Calculated properties

The reaction O-H* + Mo(NtBu)2(NMe2)2 → O-Mo(NtBu)2(NMe2)* + HNMe2 (Mo(NtBu)2(NMe2)2 = bis(tert-butylimido)bis(dimethylamido)molybdenum) on amorphous SiO<sub>2</sub> surface with an OH density of 4.1 nm⁻² (1.45 nm² supercell, gas pressure 10 Pa) was studied in transition-state theory on HSE06-D3(BJ)//r2SCAN+rVV10 (remark: r2SCAN+rVV10 missed its lab check on sticking probabilities; an upper limit; no saddle was found; one patch of a glass that a learned potential made; the slab has a lower form), where its log10 of the net rate per site in s⁻¹, ignoring competing reactions (150 °C) equals 4.2, its log10 of the net rate per site in s⁻¹, ignoring competing reactions (250 °C) equals 4.1, its log10 of the net rate per site in s⁻¹, ignoring competing reactions (350 °C) equals 4.1 and its log10 of the net rate per site in s⁻¹, ignoring competing reactions (450 °C) equals 4.0.